DFT results

r2SCAN meta-GGA run on Ba4BiTe2Br (I4/mmm, tetragonal) finished: average volume per atom = 43.7 Å³/atom
r2SCAN+D3(BJ) run on C4H5ClN2O4 (P2_1/c, monoclinic), at 6 GPa finished: m_e* = 2.12 m0
WC run on TaNb3N4 (Cm, monoclinic) (remark: doubtful) finished: m_h* (harmonic average over directions) = 0.166 m0
r2SCAN+D3(BJ) run on V2CAs2 (R-3m), +1.5% biaxial strain in the (0001) plane finished: lattice strain Δd/d_0 of the (0001) planes = -1.238 %